Calculated properties

Compound; Case; Theory; Remark; Result
perovskite (SrTiO3)_8 containing 4 substitutional Ca at Sr positions; one quasi-random cell, (001) film at 0% biaxial strain, space group Pm; PBEsol; "not checked against measurements; for one orientation of the dopants"; average in-plane stress (tensile positive) -0.7 GPa
perovskite (SrTiO3)_8 containing 4 substitutional Ca at Sr positions; one quasi-random cell, (001) film clamped to the lattice of SrVO3, space group Pm; PBEsol; "not checked against measurements; for one orientation of the dopants"; "average in-plane stress (tensile positive) -3.3 GPa; applied biaxial strain (positive for tension) -1.36 %"